Calculated properties

Formula, Case, Method, Remark, Result
Mo(110) with no preadsorbed species, "band of the C-H stretch of CH3 bonded to Mo and Si (the higher in wavenumber of 2 such; 2 modes per cell) at the reacting site before the step Cl* + SiMe3* → SiMe3Cl (earlier: SiMe3Cl dissociates at its bond to Cl), 1.1 nm² cell", rev-vdW-DF2, not checked against measurements, "infrared intensity (per cell, field normal to the surface) 6.0 km/mol"
bare monoclinic ZrO2(-111), "band of the antisymmetric C-H stretch of CH3 bonded to Si (6 modes per cell) at the reacting site after the step SiMe3(NMe2) → SiMe3* + NMe2*, 1.3 nm² cell", rev-vdW-DF2, not checked against measurements; the product may have lower forms, "infrared intensity (per cell, field normal to the surface) 22 km/mol"
α-cristobalite SiO2(101) with a single-silanol density of 4.9 nm⁻², "band of the torsion of OH bonded to Si (one mode per cell) at the reacting site before the step Hf-O-H* + SiCl4 → Hf-O-SiCl3* + HCl (earlier: HfCl4 binds at O-H and loses Cl as HCl, then H2O replaces the grafted group's Cl with OH, releasing HCl (three times)), 1.6 nm² cell", rev-vdW-DF2, not checked against measurements, "infrared intensity (per cell, field normal to the surface) 25 km/mol"
Co(0001) with no preadsorbed species, "band of the C-C stretch of CH bonded to two C (the 2nd highest in wavenumber of 4 such; one mode per cell) at the reacting site after the step aniline → NHPh* + H* (aniline dissociates at a bond to H), 0.8 nm² cell", rev-vdW-DF2, not checked against measurements; the product may have lower forms, "infrared intensity (per cell, field normal to the surface) 0.0 km/mol"
"Ru(0001), with a quarter layer of O in hcp hollows (2×2)", "band of the Ti-Cl stretch of Cl bonded to Ti (one mode per cell) at the reacting site after the step TiCl4 → TiCl3* + Cl*, 1.0 nm² cell", r2SCAN+rVV10, not checked against measurements; the product may have lower forms, "infrared intensity (per cell, field normal to the surface) 40 km/mol"
Si(001)-2×1 with all other surface sites capped by H, "band of the antisymmetric C-H stretch of CH3 bonded to Si (2 modes per cell) at the reacting site after the step SiH3CH3(g) → SiH3* + CH3* (at the two atoms of one dimer (bare Si and bare Ge)), 2.4 nm² cell", PBEsol, not checked against measurements; the product may have lower forms, "infrared intensity (per cell, field normal to the surface) 0.0 km/mol"
hydroxylated monoclinic HfO2(-111) with terminal and bridging OH densities of 2.3 and 2.3 nm⁻² respectively, "band of the skeletal bend at Mo bonded to five F and two O (mixed with the skeletal bend at Hf bonded to F and six O; the higher in wavenumber of 2 such; one mode per cell) at the reacting site after the step O-H* + MoF6 → O-MoF5* + HF, 1.3 nm² cell", rev-vdW-DF2, "not checked against measurements; other bonds also changed, which the equation doesn't show; the product may have lower forms; less sure, as it couples to atoms that were held", "infrared intensity (per cell, field normal to the surface) 8.4 km/mol"
GaN(10-10) fully covered with Ga–NH2 and N–H groups (one adsorbate per top-layer Ga or N), "band of the antisymmetric N-H stretch of weakly hydrogen-bonded NH2 bonded to Ga (2 modes per cell) at the reacting site before the step N-H* + SiMe3(NMe2) → N-SiMe3* + HNMe2, 1.0 nm² cell", PBEsol, "not checked against measurements; rough, from few k-points", "infrared intensity (per cell, summed over both in-plane directions) 52 km/mol"